Simulation summary

r²SCAN run on vanadium tungsten nitride (V3W3N4) (P4mm) finished: density of states within about 0.4 eV of the Fermi level = 0.470 states/eV per atom
r²SCAN run on Zr5NiSb3 (P63/mcm), Au substituting for Ni, 1 in 4 finished: density of states within about 0.4 eV of the Fermi level = 0.597 states/eV per atom